Calculated properties

An ordered monolayer of the carboxylic acid C12H24O2 (R-COOH → RCOO* + ½ H2, R = undecyl) on bare (111)-oriented nickel surface (4.81 molecules per nm², 1 per cell) was studied in rev-vdW-DF2 (remark: not checked against measurements; uncertain by about 0.2 μB), where its FM slab spin moment difference, coated minus uncoated equals 0.2 μB per molecule. Within r2SCAN with semicore states, an O atom (bonded to 3 In and 1 Zn at 1.91 to 2.38 Å) in In-Ga-Zn oxide (amorphous, 5:1:3 metal atomic ratio) (defect-free, quenched sample 5) (remark: such values missed their lab check; a learned potential made the glass) is found to have a ¹⁷O quadrupole coupling constant (C_Q) of 1.84 MHz. Within r²SCAN, a pair made of a titanium-for-hafnium substitution and a vacant oxygen site in monoclinic hafnium oxide (on the O site with 3 Hf neighbours at a mean 2.08 Å, net spin 1 μB at charge +1 and 2 μB at charge 0) (remark: the spin is unsure; the host also self-traps holes; such energies were too low in their lab check) is found to have a vertical transition energy for radiative hole capture, initial charge state 0 of 2.56 eV and an E_abs for hole photoemission to the valence band from q = +1 (vertical) of 4.28 eV. An O atom (bonded to 1 In and 2 Ga at 1.84 to 2.19 Å) in amorphous In-Ga-O with In:Ga = 1:1 (defect-free, quenched sample 8) was studied in r2SCAN with semicore states (remark: such values missed their lab check; a learned potential made the glass), where its ¹⁷O quadrupole coupling constant (C_Q) equals 3.46 MHz. Within HSE06-D3(BJ) on r2SCAN+rVV10 geometries, one C atom on free-standing pristine monolayer h-BN (remark: r2SCAN+rVV10 missed the one such barrier measured; bonds of the sheet break open; a trap on the path costs more to leave; the atom probably desorbs more easily than it passes; assumes that the spin changes freely; partly strain, at r2SCAN+rVV10's lattice constant) is found to have a sheet-crossing barrier E_b referenced to the landing site of 1.95 eV. a free-standing (-111) film of 6 cation layers cut from monoclinic (P21/c) ZrO2 (2×1 cell, bare, doped with 2 Al for Zr and 1 O vacancy per 89 Å² cell, dopants in the middle layers) was studied in r2SCAN+rVV10 (remark: not checked against measurements; the k-mesh can miss a band edge), where its ionization energy of the surface with the higher vacuum level equals 6.84 eV, its ionization energy of the surface with the lower vacuum level equals 6.78 eV, its electron affinity referenced to the higher of the slab's two vacuum levels equals 2.97 eV, its EA (lower-vacuum-level face) equals 2.91 eV and its calculated band gap (counting any surface states) equals 3.87 eV. a regular Si-N bond near the interface of nitrided SiO2 on the polar faces of 4H-SiC (1.6 Å into the amorphous SiO2 from interface 1, the Si face, (0001), of 4H-SiC against nitrided SiO2, total charge 0, reaction: Si-N + HF → Si-F + H-N) was studied in HISS (remark: one path at one site in one model; may include a change elsewhere in the stack; not checked against measurements), where its forward energy barrier equals 1.32 eV, its reverse activation energy equals 1.48 eV and its reaction energy (negative = exothermic) equals -0.16 eV. A surface Ta atom (bonded to 5 N, and to Cl of the adsorbate; 0.6 Å below the adsorbate-free surface's top heavy atom) beside the adsorbed product of the step MoO2Cl2 → MoO2Cl* + Cl* on distorted, bare (100) slab of cubic TaN (coverage 0.65 per nm²) was studied in r2SCAN ΔSCF on r2SCAN+rVV10 geometries (remark: its lab check passed, but had no case like this; the thin slab distorts; the surface is metastable, as it has a lower form; the program warned about the relaxation's electronic state; the slab is probably too thin, so it may be 0.4 eV off; the product may have lower forms), where its Ta 4f7/2 binding energy shift relative to the substrate peak equals 0.16 eV, its initial-state Ta 4f7/2 chemical shift referenced to the substrate signal equals 0.15 eV and its Ta 4f7/2 final-state shift vs. the substrate line equals 0.01 eV. Within optB88-vdW//rev-vdW-DF2, the reaction 2 Mo((CH3)3CN)2(N(CH3)2)2(g) + 29/2 (CH3)2NNH2(g) → Mo2N(s) + 36 CH2NH(g) + 17 CH4(g) (remark: this method missed its lab check, putting depositions too far uphill) is found to have an electronic energy of reaction of 14.87 eV, a ΔG_rxn (200 °C, each gas at 1 bar) of -16.76 eV, a ΔG_rxn (300 °C, each gas at 1 bar) of -22.55 eV and a ΔG_rxn (400 °C, each gas at 1 bar) of -28.26 eV. Within r2SCAN+rVV10, single Sc adatom on a free-standing pristine InSe monolayer (remark: not checked against measurements) is found to have an out-of-plane migration barrier through the layer from the landing site of 1.00 eV. Carbon at an interstitial site in titanium diboride [P6/mmm, no. 191] (most stable site, C taken from CH4 with release of H2) was studied in r2SCAN+rVV10 on rescaled r2SCAN geometries (remark: not checked against measurements), where its solution energy E_sol excluding zero-point energy equals 7.49 eV and its zero-point-corrected dissolution energy (zero-point term from r²SCAN) equals 6.98 eV. a free-standing (101) film of 8 cation layers cut from polar orthorhombic (Pca21) ZrO2 (polar axis c, with 3 NH3 taken up on each face per 37 Å² cell) was studied in r2SCAN+rVV10 (remark: not checked against measurements; the bare film is only metastable; it may have no barrier to the lower form; sensitive to the arrangement of H; only metastable), where its ionization potential change ΔI compared with the bare slab (bulk valence band top to vacuum level, both faces averaged) equals -2.00 eV. the reaction in which Br₂ oxidizes the Si-Si bond of the silicon model cluster Si(SiH₃)(OH)₂-SiH₃ in water (3 further explicit waters, etchant at 1 mol/L, one-step oxidation) was studied in LC-ωPBE-D3(BJ)/SMD//B3LYP-D4 (remark: this method missed its lab check; the change with temperature is unreliable), where its lg(k/s⁻¹) per bond from Eyring theory at 80 °C and c(etchant) = 1 mol/L equals -0.5. Ti at the Σ3 (111)[1-10] symmetric tilt grain boundary in bcc W (substituting for W, 1.44 solute atoms per nm²) was studied in PBEsol + Landauer transport (remark: the same calculation in r2SCAN missed its lab check on pure metals' clean boundaries; the solute hardly binds there; the solute's site lies off the boundary plane; the functionals differ widely on the added resistance; may not be converged), where its impurity-induced excess boundary resistance (resistance × area) equals -0.090 fΩ m², its RA equals 1.32 fΩ m², its average reflection probability R equals 55.1 % and its Landauer G/A equals 0.4171 ×10¹⁵ S/m². The bound C–vacancy pair, with the vacancy on the Ti site, in titanium nitride [Fm3̄m, no. 225] (C next to 1 N, host N displaced off the lattice sites) was studied in r²SCAN, where its partial charge on carbon from Bader analysis equals -0.58 e and its volume of the C atom's Bader basin equals 8.0 Å^3. A pair made of an aluminum-for-silicon substitution and a fluorine-for-oxygen substitution in zircon-type hafnium silicate (charge +1, spin 1/2, about C1 symmetry, nucleus: Si with 4 O at 1.63 Å, 3.28 Å from the atom with the most spin) was studied in DD-PBE0 on HSE06 geometries (remark: the isotropic part lacks core polarization), where its isotropic HFCC of ²⁹Si equals 2.08 MHz and its axial spin-dipolar term b of the ²⁹Si A-tensor (A∥ = a_iso + 2b) equals -0.33 MHz. the reaction CHCHCHCHCCHCH* → CHCHCCHCCHCH* + H* on Al/Cu-terminated η2-CuAl(001) (axes b < c < a) was studied in r2SCAN+rVV10//rev-vdW-DF2 (remark: the same calculation in rev-vdW-DF2 missed its lab check), where its energy barrier for the surface reaction from the adsorbed initial state equals 1.16 eV. One added atom of silver in cobalt disilicide [Fm3̄m, no. 225] (having taken the site of one Co, which it pushed off) was studied in RPBE (remark: not checked against measurements), where its formation energy relative to the most stable Ag site in the extreme Co-rich limit, where a native defect has zero formation energy equals 0.09 eV, its formation energy relative to the most stable Ag site in the extreme Si-rich limit, where a native defect has zero formation energy equals 0.99 eV and its ΔE_f relative to the most stable Ag site (midpoint chemical potentials) equals 0.53 eV. Within r²SCAN, one impact of a neutral 25 eV Ar atom on initially adsorbate-free p(2×2) asymmetric-dimer Si(100) slab with F added at an areal density of 8.5 nm⁻² (incident along the normal, on a line that passes 0.78 Å from F 1.4 Å above the top and 0.24 Å from Si 0.1 Å below the top, slab at 0 K, at the moment of the greatest force on the projectile) (remark: not checked against measurements; one trajectory, not a mean) is found to have a potential energy with respect to the substrate at rest and the projectile at infinite separation of 7.37 eV. Within r²SCAN, an O atom (bonded to 1 In, 2 Ga and 1 Zn; 3.79 Å from the defect) at an O vacancy with one H 3.4 Å away (charge -1; as H on metal; the missing O was bonded to 2 Ga and 2 Zn; the metals nearest to the vacant site are Zn at 1.3 Å, Zn at 1.6 Å, Ga at 2.3 Å, In at 2.8 Å and Ga at 3.2 Å) in InGaZnO₄ quenched into the amorphous state at 3 K ps⁻¹ (remark: not checked against measurements; a learned potential made the glass; it may ionize in a larger cell; metals trap two of the electrons, and in HSE06 such forms are almost never as stable as charge +1; without the cell's charged background, about 0.2 eV higher per unit of positive charge; with the core hole its sign may differ) is found to have an initial-state ΔBE(O 1s) vs. the O mean in the defect-free film of 0.37 eV and an initial-state ΔBE(O 1s) vs. the same atom without the defect of 0.03 eV. Within DD-r2SCAN, a pair made of an arsenic-for-silicon substitution and a chlorine-for-carbon substitution in 4H-silicon carbide [P6₃mc, no. 186] (on the hexagonal site of C and the hexagonal site of Si, net spin 1 μB at charge +1 and 0 μB at charge 0) (remark: depends on the cell's size; other motions may carry the capture; such barriers missed their lab check, and real ones can be far lower) is found to have an activation barrier for capture of an electron at charge +1, Marcus model of 0.05 eV. An osmium-for-gallium substitution in beta-gallium oxide [C2/m, no. 12] (charge +2, spin 3/2, on the Ga site with 6 O at a mean 2.00 Å, about Cs symmetry, nucleus: Ga with 4 O at 1.81 to 1.90 Å, 3.41 Å from the atom with the most spin, mean of 2 alike) was studied in DD-PBE0 on HSE06 geometries (remark: the isotropic part lacks core polarization), where its ⁶⁹Ga isotropic hyperfine coupling equals 11.9 MHz and its dipolar hyperfine coupling T(⁶⁹Ga) (A∥ = A_iso + 2T) equals 1.54 MHz. Within r2SCAN ΔSCF on r2SCAN+rVV10 geometries, an O atom (bonded to Ru, and to La of the surface; one of 3 alike) of intact adsorbed RuO4 on unfunctionalized (0001) face of hexagonal La₂O₃ (coverage 0.83 per nm²) (remark: its lab check passed, but had no case like this; the substrate's O line converged slowly) is found to have an initial-state O 1s chemical shift referenced to the substrate signal of 3.17 eV. Within RPBE//rev-vdW-DF2, Si2H6 adsorbed on Si-terminated NiSi2(111) precovered with 5.2 CH2CHCH2 per nm² (1.15 nm² cell) (remark: the same calculation in rev-vdW-DF2 missed its lab check on clean surfaces; the surface itself rearranges; the layer rearranges into a lower form than its reference; the search may have missed a lower arrangement of the layer) is found to have an E_ads (negative if bound) of 0.23 eV and a shift in adsorption energy vs. the clean surface (positive if weaker) of 0.03 eV. initially bare Ge(100), with buckled dimers (p(2×2)), after adsorbing 1.6 S per nm² (1.28 nm² cell) was studied in r2SCAN+rVV10 (remark: a rebuilt layer, which a real surface needn't reach), where its mean net atomic charge (Bader) before modification, surface Ge that gains 1 added S neighbours equals 0.00 e, its mean QTAIM (Bader) atomic charge of surface Ge in the modified surface, 1 added S attached equals 0.27 e, its avg. Ge-Ge back bond length, surface before modification, intact bonds, surface Ge with 1 added S equals 2.497 Å and its mean Ge–Ge back-bond length after modification, intact back bonds of surface Ge bonded to 1 added S equals 2.512 Å. Germanium diffusing by the vacancy mechanism in titanium silicon carbide [P6₃/mmc, no. 194] (on Si's site, paired with a vacancy of Si) was studied in RPBE on r2SCAN geometries (remark: not checked against measurements), where its vacancy–solute binding energy, positive for attraction equals 0.01 eV. A Hf atom (bonded to 7 O at 2.01 to 2.39 Å; 2.3 Å from the defect's centre; 2.0 Å into the amorphous HfO2 from the SiO2/HfO2 interface nearest the channel's upper face) at an O vacancy (charge +2; 3.5 Å into the amorphous HfO2 from the SiO2/HfO2 interface nearest the channel's upper face) in a stack of HfO₂-on-SiO₂ dielectric stack on the (001) surface of silicon was studied in HSE06 ΔSCF (remark: atoms' shifts narrowly missed their lab check; one small model of the interface; atoms move off their sites; the defect has rebonded away from its first site; a final state kept from drawing electrons into an empty level; the frozen core made Hf's shifts 21% too large in test molecules), where its Hf 4f chemical shift from the average binding energy in the bulk-like region of the amorphous HfO₂ in the absence of the defect equals 0.59 eV. A loss peak (mostly the O-H stretch of hydrogen-bonded OH bonded to Si) in the infrared difference spectrum (after less before, reacting groups only, field normal to the surface, 20 cm-1 line width) of the step Ga-O-H* + HfCl4 → Ga-O-HfCl3* + HCl (earlier: GaMe3 binds at O-H and loses Me as CH4, then H2O replaces the grafted group's Me with OH, releasing CH4 (twice)) on (101)-oriented alpha-cristobalite SiO₂ with 4.9 Q3 Si-OH surface sites per nm² (1.6 nm² cell) was studied in r2SCAN+rVV10 (remark: such values missed their lab check in r2SCAN+rVV10; the product may have lower forms), where its harmonic vibrational wavenumber ν̃ equals 3551 cm^-1. Within r2SCAN-D4//ωB97X-D3(BJ), the gas-phase NbH₃F₂···AlH₃ adduct formed prior to ligand exchange to NbH₄F and AlH₂F (singlet) (remark: not checked against measurements) is found to have an enthalpy minus the summed enthalpies of the isolated reactants, all at 298 K of -122.0 kJ/mol. Within DD-PBE0 on HSE06 geometries, a sulfur-for-silicon substitution in zinc-blende SiGe (an ordered alloy, charge +1, spin 1/2, about Td symmetry, nucleus: Ge with 4 Si at 2.40 to 2.41 Å, 3.83 Å from the atom with the most spin, mean of 12 alike) (remark: the isotropic part lacks core polarization) is found to have an isotropic ⁷³Ge hyperfine constant of -7.55 MHz and a ⁷³Ge dipolar hyperfine constant T (A∥ = a_iso + 2T) of -0.32 MHz. Within LAK on r2SCAN geometries, a Zn atom (bonded to 4 O; 3.41 Å from the defect) at interstitial H (charge -1; as a hydroxyl; nearest metals Zn at 2.2 Å, Zn at 2.5 Å, Zn at 2.6 Å, In at 2.8 Å and In at 2.9 Å) in amorphous In-Zn-O with In:Zn = 1:2 (remark: such values missed their lab check; a learned potential made the glass; it may ionize in a larger cell; metals trap two of the electrons, and in HSE06 such forms are almost never as stable as charge +1) is found to have a ⁶⁷Zn quadrupole coupling constant (C_Q) of 28.3 MHz. An O atom (bonded to 4 In and 1 Zn; to 3 In and 1 Zn without the defect; 3.40 Å from the defect) at an O vacancy holding one H (charge -1; as H on metal; the missing O was bonded to 3 In and 1 Zn; nearest metals In at 1.8 Å, In at 2.3 Å, Zn at 2.7 Å, In at 3.7 Å and In at 3.8 Å) in amorphous In-Zn-O with In:Zn = 2:1 was studied in HSE06 on r2SCAN geometries (remark: such values missed their lab check; a learned potential made the glass; it may ionize in a larger cell; metals trap two of the electrons, and in HSE06 such forms are almost never as stable as charge +1), where its ¹⁷O quadrupole coupling constant (C_Q) equals -1.52 MHz.